DFT results

clean (110) surface of tungsten, reaction Ta(NtBu)(NMe2)3 → Ta(NtBu)(NMe2)2* + NMe2* (Ta(NtBu)(NMe2)3 = (tert-butylimido)tris(dimethylamido)tantalum) at a full inhibitor layer of butanethiol (bound by BuSH → C4H9S* + ½ H2; 6.1 per nm²), 1.48 nm² supercell, gas pressure 10 Pa
functional: transition-state theory on optB88-vdW//r2SCAN+rVV10
remark: not checked against measurements; from a constrained structure, not a true saddle; the final products' energy is unknown; with estimated vibrations
log10(net TOF / s⁻¹) at 150 °C, without competing reactions: -103.4
log10(net TOF / s⁻¹) at 250 °C, without competing reactions: -85.0
log10(net TOF / s⁻¹) at 350 °C, without competing reactions: -72.4

SiOCH modeled as methylated amorphous SiO2 with 2.8 Si-CH3 and 1.4 OH groups per nm², following O-H* + WCl5 → O-WCl4* + HCl, reaction WCl4* + H2 → WHCl3* + HCl, in-plane cell area 1.45 nm²
functional: r2SCAN+rVV10
remark: one patch of a glass that a learned potential made; the reference surface relaxed to a lower form; the slab may have a lower form
W-H distance of the bond formed in the reaction, in the product geometry: 1.68 Å

a-HfO2 with an OH site density of 6.7 sites/nm², trimethylindium adsorbed on a full inhibitor layer of aniline (bound by aniline + OH* → C6H6N* + H2O; 4.2 per nm²), less one molecule per cell,, in-plane cell area 1.19 nm²
functional: rev-vdW-DF2//r2SCAN+rVV10
remark: not checked against measurements; one patch of a glass that a learned potential made
energy change on adsorption of the intact molecule (negative if bound): -0.62 eV

clean (0001) surface of ruthenium, RuO4 adsorbed on a full inhibitor layer of octylphosphonic acid (bound by OctPO3H2 → PC8H18O3* + ½ H2; 5.7 per nm²), in-plane cell area 1.57 nm²
functional: transition-state theory on rev-vdW-DF2//r2SCAN+rVV10
remark: not checked against measurements; with estimated vibrations
Arrhenius parameter E_a of molecular desorption at 250 °C: 0.70 eV
base-10 logarithm of the rate constant for desorption of the intact molecule in s⁻¹ at 150 °C: 7.0
base-10 logarithm of the rate constant for desorption of the intact molecule in s⁻¹ at 250 °C: 8.6
base-10 logarithm of the rate constant for desorption of the intact molecule in s⁻¹ at 350 °C: 9.7

pristine TiN(100), bis(acetylacetonato)dioxomolybdenum adsorbed, in-plane cell area 1.78 nm²
functional: transition-state theory on r2SCAN+rVV10
remark: not checked against measurements; crowded by its periodic images; the adsorbed molecule has a nearly broken bond
Arrhenius parameter E_a of molecular desorption at 250 °C: 5.48 eV
log10 of the attempt frequency for molecular desorption in s⁻¹ at 250 °C: 21.8
base-10 logarithm of the rate constant for desorption of the intact molecule in s⁻¹ at 150 °C: -43.5
base-10 logarithm of the rate constant for desorption of the intact molecule in s⁻¹ at 250 °C: -31.0
base-10 logarithm of the rate constant for desorption of the intact molecule in s⁻¹ at 350 °C: -22.6
base-10 logarithm of the rate constant for desorption of the intact molecule in s⁻¹ at 450 °C: -16.5

bare Cu(111), H2O adsorbed on a full inhibitor layer of 1,3-dimethylimidazol-2-ylidene (bound by IMe → C5H7N2* + ½ H2; 3.4 per nm²), 1.48 nm² cell
functional: r2SCAN+rVV10
Δμ_z of the cell on adsorption, with z along the outward normal and positive meaning positive end outward: -0.22 e Å
work function change upon adsorption: 0.27 eV
ZPE correction to the adsorption energy: 0.06 eV
ΔS_ads^harm at 250 °C, 1 bar: -121 J/(mol K)

clean (110) surface of molybdenum, tricarbonyl(trimethylenemethane)ruthenium adsorbed on a full inhibitor layer of acetic acid (bound by AcOH → C2H3O* + O* + ½ H2; 3.9 per nm²), less one molecule per cell,, 1.54 nm² supercell, gas pressure 10 Pa
functional: transition-state theory on r2SCAN+rVV10
remark: not checked against measurements; it binds more strongly between the inhibitors; rates may be too high at low temperature; with estimated vibrations
log10 of the equilibrium site occupancy (fraction of sites) by the intact molecule at 250 °C, neglecting reactions: -7.8